An O atom (bonded to 2 In and 2 Ga; 2.51 Å from the defect) at interstitial H (charge +1; as a hydroxyl; nearest metals Ga at 2.3 Å, In at 2.5 Å, In at 2.5 Å, Ga at 2.7 Å and Ga at 2.9 Å) in amorphous In-Ga oxide (In:Ga = 1:2) was studied in LAK on r2SCAN geometries (remark: such values missed their lab check; a learned potential made the glass), where its ¹⁷O quadrupolar coupling constant C_Q equals -3.23 MHz.
Si on Hf's site next to interstitial N in monoclinic HfO2 (P21/c) (charge 0, spin 1/2, about C1 symmetry, nucleus: Si with 4 O at 1.68 to 1.85 Å and 1 N at 1.87 Å, part of the defect, 1.87 Å from the atom with the most spin) was studied in r2SCAN on HSE06 geometries (remark: this charge is never the stable one; the isotropic part lacks core polarization), where its ²⁹Si Fermi contact term equals 34.5 MHz and its b(²⁹Si) (A∥ = a + 2b) equals 0.71 MHz.
The C–vacancy complex (C(Si)–Va(O)) in alpha-quartz silicon dioxide (P3221) (charge +1, spin 1/2, about C1 symmetry, nucleus: O with 1 C at 1.28 Å and 1 Si at 1.71 Å, 4.05 Å from the atom with the most spin) was studied in r2SCAN on HSE06 geometries (remark: this charge is never the stable one), where its oxygen-17 quadrupole coupling constant (QCC) equals -9.11 MHz and its atomic spin population (Voronoi partitioning) equals 0.009 electrons.
Within HSE06 ΔSCF, an Al atom (bonded to 4 O at 1.78 to 1.86 Å; 5.3 Å into the amorphous Al2O3 from the interface at the C face (000-1) of 4H-SiC) in a stack of 4H-SiC(0001) with an overlayer of Al2O3 (remark: atoms' shifts narrowly missed their lab check; one small model of the interface; the frozen core made Al's shifts 12% off in test molecules) is found to have an Al 2p BE shift (reference: mean peak position inside the amorphous Al2O3 film) of 0.54 eV.